Computed values

| crystal | space group | method | result |
|---|---|---|---|
| AgBiO2 | R-3m | r2SCAN+rVV10 | shear modulus μ 17 GPa; Young modulus 47 GPa |
| GaLa4NaS8 | #82 | r2SCAN+rVV10 | V/N 23.9 Å3/atom |
| RuBaO4 | #141 | r²SCAN | V/N 18.9 Å3/atom |
| MgCuCsTe2 | #119 | r²SCAN | ΔH_f -0.90 eV per atom |